compound	system	functional	remark	result
Hf0.5Zr0.5O2 (Pca2₁) doped with Ti at 6.25% of the cation sublattice	(001) film, biaxial strain ε = +1%, one Hf15Zr15Ti2O64 quasirandom cell, lowest-lying unconstrained +P to −P path found, 32 f.u.	r2SCAN+rVV10	not checked against measurements; the path passes a structure below both polar states	barrier height for polarization switching 28.7 meV per formula unit
wurtzite GaN	(0001) film at +1% biaxial strain, lowest unconstrained path found for polarization reversal in 48 formula units	DFT-LDA	not checked against measurements	barrier height for polarization switching 121.6 meV per formula unit
polar orthorhombic (Pca21) HfO2 with Mo on 6.25% of the cation sites and compensating vacancies on 3.12% of the cation sites	stress-free, one quasi-random Hf29Mo2O64 cell, uniform polarization reversal with oxygen crossing the cation planes, through Pbcm	DFT (PBEsol)	not checked against measurements	barrier height for polarization switching 153.2 meV per formula unit; relative energy of the reversed state (initial state = 0, dopants not redistributed) 3.5 meV per formula unit; Ps = ΔP/2 along the c axis 68.2 μC/cm2
vacancy-compensated Dy-doped Pca2₁ Hf0.5Zr0.5O2, Dy on 6.25% of cation sites and vacancies on 1.56% of O sites	σ = 0, Hf15Zr15Dy2O63 SQS (one configuration), homogeneous P reversal through Pbcm, O anions traversing the metal planes	DFT-LDA	not checked against measurements	barrier height for polarization switching 144.7 meV per formula unit; relative energy of the reversed state (initial state = 0, dopants not redistributed) 3.2 meV per formula unit; Ps = ΔP/2 along the c axis 66.2 μC/cm2
vacancy-compensated Gd-doped Pca2₁ Hf0.5Zr0.5O2, Gd on 6.25% of cation sites and vacancies on 1.56% of O sites	(111)-oriented film at 0% epitaxial strain, biaxial, one Hf15Zr15Gd2O63 special quasirandom structure, uniform switching through the t-phase	DFT (PBEsol)	not checked against measurements	barrier height for polarization switching 48.5 meV per formula unit; relative energy of the reversed state (initial state = 0, dopants not redistributed) 19.7 meV per formula unit; Ps = ΔP/2 along the c axis 49.3 μC/cm2
ZrO2 (Pca2₁) doped with Ge at 6.25% of the cation sublattice	Zr30Ge2O64 SQS (one configuration), (111) film strained biaxially by 0%, collective polarization reversal, anions crossing the cation planes, Pbcm-mediated	DFT-LDA	not checked against measurements	barrier height for polarization switching 142.4 meV per formula unit; relative energy of the reversed state (initial state = 0, dopants not redistributed) 0.4 meV per formula unit; Ps = ΔP/2 along the c axis 75.2 μC/cm2
vacancy-compensated Sc-doped Pca2₁ ZrO2, Sc on 6.25% of cation sites and vacancies on 1.56% of O sites	(111)-oriented film at +3% epitaxial strain, biaxial, one Zr30Sc2O63 special quasirandom structure, uniform switching through the t-phase	DFT (PBEsol)	not checked against measurements; the polar phase is strongly distorted; probably an upper bound; the tetragonal structure is distorted	barrier height for polarization switching 17.1 meV per formula unit
cation–anion codoped Pca2₁ Hf0.5Zr0.5O2 (Al on 3.12% of cation sites, F on 1.56% of anion sites)	fully relaxed at zero stress, one Zr16Hf15AlO63F special quasirandom structure, uniform switching path that exchanges the polar and spacer layers	r2SCAN meta-GGA	not checked against measurements; another path to the same state is lower	barrier height for polarization switching 59.8 meV per formula unit
wurtzite ZnO with Be on 16.7% of the cation sites	stress-free, one quasi-random Zn40Be8O48 cell, uniform polarization reversal through the layered hexagonal structure	r2SCAN meta-GGA	not checked against measurements	barrier height for polarization switching 172.9 meV per formula unit; relative energy of the reversed state (initial state = 0, dopants not redistributed) -0.2 meV per formula unit; Ps = ΔP/2 along the c axis 90.0 μC/cm2
vacancy-compensated Lu-doped Pca2₁ Hf0.5Zr0.5O2, Lu on 12.5% of cation sites and vacancies on 3.12% of O sites	unstressed, one Hf14Zr14Lu4O62 SQS, uniform polarization inversion, polar → tetragonal → reversed polar	r2SCAN meta-GGA	not checked against measurements	barrier height for polarization switching 29.0 meV per formula unit; relative energy of the reversed state (initial state = 0, dopants not redistributed) 26.1 meV per formula unit; Ps = ΔP/2 along the c axis 36.9 μC/cm2
wurtzite AlN doped with 8.33% B on the cation sites	(0001) layer under equibiaxial strain of -3%, one Al44B4N48 special quasi-random cell, domain-wall-free polarity inversion through the h-BN-like layered structure	r2SCAN meta-GGA	not checked against measurements	barrier height for polarization switching 579.4 meV per formula unit; relative energy of the reversed state (initial state = 0, dopants not redistributed) 0.0 meV per formula unit
wurtzite GaN doped with Si (12.5% of cation sites), charge-compensated by cation vacancies (4.17% of cation sites)	stress-free, single Ga40Si6N48 special quasirandom structure, collective polarization reversal through the hexagonal-BN-like intermediate	r2SCAN+rVV10	not checked against measurements	barrier height for polarization switching 434.5 meV per formula unit; relative energy of the reversed state (initial state = 0, dopants not redistributed) 8.6 meV per formula unit; Ps = ΔP/2 along the c axis 137.0 μC/cm2
polar orthorhombic HfO2 whose cation sites are 6.25% La and 6.25% Gd, with 3.12% of the O sites vacant to compensate	σ = 0, Hf28La2Gd2O62 SQS (one configuration), homogeneous P reversal through Pbcm, O anions traversing the metal planes	DFT-LDA	not checked against measurements	barrier height for polarization switching 162.5 meV per formula unit; relative energy of the reversed state (initial state = 0, dopants not redistributed) 0.6 meV per formula unit; Ps = ΔP/2 along the c axis 72.7 μC/cm2
polar orthorhombic (Pca21) ZrO2 with Al on 3.12% of the cation sites and F on 1.56% of the anion sites	stress-free, one quasi-random Zr31AlO63F cell, uniform polarization reversal with oxygen crossing the cation planes, through Pbcm	HSE06 on r2SCAN+rVV10 geometries	not checked against measurements	barrier height for polarization switching 159.1 meV per formula unit
cation–anion codoped Pca2₁ Hf0.5Zr0.5O2 (Al on 12.5% of cation sites, F on 6.25% of anion sites)	zero stress, single Hf14Zr14Al4O60F4 SQS, lowest-energy unconstrained switching path found, 32 f.u. reversed	DFT (PBEsol)	not checked against measurements; a more distorted form of the stress-free polar phase is lower	barrier height for polarization switching 37.9 meV per formula unit
polar orthorhombic (Pca21) HfO2 with Sb on 18.8% of the cation sites and compensating vacancies on 4.69% of the O sites	stress-free, one quasi-random Hf26Sb6O61 cell, uniform polarization reversal with oxygen crossing the cation planes, through Pbcm	DFT-LDA	not checked against measurements	barrier height for polarization switching 169.5 meV per formula unit; relative energy of the reversed state (initial state = 0, dopants not redistributed) 50.1 meV per formula unit; Ps = ΔP/2 along the c axis 73.2 μC/cm2
vacancy-compensated Al-doped Pca2₁ HfO2, Al on 6.25% of cation sites and vacancies on 1.56% of O sites	Hf30Al2O63 SQS (one configuration), (001) film strained biaxially by 0%, collective polarization reversal, anions crossing the cation planes, Pbcm-mediated	r2SCAN meta-GGA	not checked against measurements	barrier height for polarization switching 174.5 meV per formula unit; relative energy of the reversed state (initial state = 0, dopants not redistributed) 13.8 meV per formula unit; Ps = ΔP/2 along the c axis 74.0 μC/cm2
cation–anion codoped Pca2₁ HfO2 (Ta on 6.25% of cation sites, N on 3.12% of anion sites)	unstressed, one Hf30Ta2O62N2 SQS, uniform polarization inversion, polar → tetragonal → reversed polar	HSE06 on r2SCAN+rVV10 geometries	not checked against measurements; the tetragonal structure is distorted	barrier height for polarization switching 74.4 meV per formula unit
wurtzite AlN doped with 41.7% Sc on the cation sites	(0001) layer under equibiaxial strain of +1%, one Al28Sc20N48 special quasi-random cell, domain-wall-free polarity inversion through the h-BN-like layered structure	DFT-LDA	not checked against measurements	barrier height for polarization switching 52.7 meV per formula unit; relative energy of the reversed state (initial state = 0, dopants not redistributed) -2.0 meV per formula unit
polar orthorhombic (Pca21) ZrO2 with Ti on 6.25% of the cation sites	(111) film at +2% biaxial strain, one quasi-random Zr30Ti2O64 cell, uniform polarization reversal with the polar and spacer layers swapping roles	DFT (PBEsol)	not checked against measurements	barrier height for polarization switching 21.3 meV per formula unit; relative energy of the reversed state (initial state = 0, dopants not redistributed) 0.0 meV per formula unit; Ps = ΔP/2 along the c axis 44.5 μC/cm2
polar orthorhombic Hf0.5Zr0.5O2 whose cation sites are 3.12% La and 3.12% Ga, with 1.56% of the O sites vacant to compensate	unstressed, one Hf15Zr15LaGaO63 SQS, uniform polarization inversion, polar → tetragonal → reversed polar	DFT (PBEsol)	not checked against measurements; the tetragonal structure is distorted	barrier height for polarization switching 44.2 meV per formula unit; relative energy of the reversed state (initial state = 0, dopants not redistributed) 21.8 meV per formula unit; Ps = ΔP/2 along the c axis 48.3 μC/cm2
polar orthorhombic (Pca21) ZrO2 with Mg on 3.12% of the cation sites and compensating vacancies on 1.56% of the O sites	(111) film at 0% biaxial strain, one quasi-random Zr31MgO63 cell, uniform polarization reversal with the polar and spacer layers swapping roles	DFT-LDA	not checked against measurements	barrier height for polarization switching 41.0 meV per formula unit; relative energy of the reversed state (initial state = 0, dopants not redistributed) 21.6 meV per formula unit; Ps = ΔP/2 along the c axis 52.1 μC/cm2
o-Hf0.75Zr0.25O2 (Pca2₁, polar) with 3.12% of O sites vacant and uncompensated	σ = 0, Hf24Zr8O62 SQS (one configuration), homogeneous P reversal through Pbcm, O anions traversing the metal planes	r2SCAN+rVV10	not checked against measurements	barrier height for polarization switching 139.2 meV per formula unit; relative energy of the reversed state (initial state = 0, dopants not redistributed) 1.9 meV per formula unit; Ps = ΔP/2 along the c axis 66.5 μC/cm2
polar Pca2₁ orthorhombic HfO2	(011) film, εxx = εyy = -1%, lowest unconstrained switching pathway found, 32 f.u. switched	HSE06 on r2SCAN+rVV10 geometries	not checked against measurements	barrier height for polarization switching 33.4 meV per formula unit
wurtzite GaN doped with 33.3% Y on the cation sites	(0001) layer under equibiaxial strain of +2%, one Ga32Y16N48 special quasi-random cell, domain-wall-free polarity inversion through the h-BN-like layered structure	DFT (PBEsol)	not checked against measurements	barrier height for polarization switching 231.7 meV per formula unit; relative energy of the reversed state (initial state = 0, dopants not redistributed) -0.2 meV per formula unit
wurtzite AlN with La on 8.33% of the cation sites	(0001) film at +3% biaxial strain, one quasi-random Al44La4N48 cell, uniform polarization reversal through the layered hexagonal structure	DFT (PBEsol)	not checked against measurements	barrier height for polarization switching 225.9 meV per formula unit; relative energy of the reversed state (initial state = 0, dopants not redistributed) 0.8 meV per formula unit; Ps = ΔP/2 along the c axis 111.2 μC/cm2
Pca2₁ ZrO2 with 12.5% Y on cation sites and compensating vacancies on 3.12% of O sites, dopants filling adjacent cation planes perpendicular to the b axis in turn	Zr28Y4O62 cell at zero stress, most favorable ferroelectric switching path found without constraints in 32 formula units	DFT-LDA	not checked against measurements; the polar phase is strongly distorted	barrier height for polarization switching 0.5 meV per formula unit
vacancy-compensated Be-doped Pca2₁ Hf0.5Zr0.5O2, Be on 6.25% of cation sites and vacancies on 3.12% of O sites	σ = 0, Hf15Zr15Be2O62 SQS (one configuration), homogeneous P reversal through Pbcm, O anions traversing the metal planes	r2SCAN+rVV10	not checked against measurements	barrier height for polarization switching 181.9 meV per formula unit; relative energy of the reversed state (initial state = 0, dopants not redistributed) 51.8 meV per formula unit; Ps = ΔP/2 along the c axis 68.5 μC/cm2
Pca2₁ HfO2 with 6.25% Y on cation sites and compensating vacancies on 1.56% of O sites, dopants filling adjacent cation planes perpendicular to the b axis in turn	zero stress, Hf30Y2O63 supercell, homogeneous switching with the polar and spacer layers exchanging roles	HSE06 on r2SCAN+rVV10 geometries	not checked against measurements; may be too low, as this method's own top may lie elsewhere; another path to the same state is lower	barrier height for polarization switching 56.7 meV per formula unit
polar orthorhombic (Pca21) HfO2 with Zr on 50% of the cation sites, with the dopants filling adjacent cation planes in turn, normal to the polar phase's b axis	stress-free, Hf16Zr16O64 cell, lowest unconstrained path found for polarization reversal in 32 formula units	DFT-LDA	not checked against measurements	barrier height for polarization switching 58.0 meV per formula unit
wurtzite AlN doped with 8.33% In on the cation sites	(0001) layer under equibiaxial strain of -3%, one Al44In4N48 special quasi-random cell, domain-wall-free polarity inversion through the h-BN-like layered structure	r2SCAN+rVV10	not checked against measurements	barrier height for polarization switching 732.0 meV per formula unit; relative energy of the reversed state (initial state = 0, dopants not redistributed) 0.1 meV per formula unit; Ps = ΔP/2 along the c axis 147.2 μC/cm2
vacancy-compensated Sc-doped Pca2₁ Hf0.5Zr0.5O2, Sc on 6.25% of cation sites and vacancies on 1.56% of O sites	zero stress, single Hf15Zr15Sc2O63 SQS, lowest-energy unconstrained switching path found, 32 f.u. reversed	DFT-LDA	not checked against measurements; its saddle is one of uniform reversal	barrier height for polarization switching 37.8 meV per formula unit